Simulation summary

## ScCe$_{3}$K$_{4}$S$_{8}$ [R$\bar{3}$m]
r²SCAN+rVV10 results
magnetisation μ$_{0M}$: 0.027 T

## TiCr$_{7}$O$_{12}$ [P1]
r²SCAN+U results
magnetisation μ$_{0M}$: 0.12 T

## Ta$_{2}$CuF$_{12}$ [P$\bar{1}$]
r²SCAN+rVV10 results
magnetisation μ$_{0M}$: 0.059 T

## ScK$_{2}$Cs$_{3}$F$_{9}$ [P$\bar{3}$m1]
DFT-r2SCAN results
magnetisation μ$_{0M}$: 0.038 T
spin polarization ratio at the Fermi level: -100 %

## Tl2AgUS4 [P2/m]
r²SCAN+rVV10 results
magnetisation μ$_{0M}$: 0.060 T

## CoC$_{6}$O$_{2}$N$_{6}$H$_{8}$ [C2/m]
r²SCAN+rVV10 results
magnetisation μ$_{0M}$: 0.15 T

## PtSr$_{3}$Ba$_{6}$ [Cmcm]
DFT-r2SCAN results
magnetisation μ$_{0M}$: 0.002 T
spin polarization ratio at the Fermi level: 3 %

## MnCo$_{5}$MgO$_{12}$ [P1]
r²SCAN+U+rVV10 results
magnetisation μ$_{0M}$: 0.12 T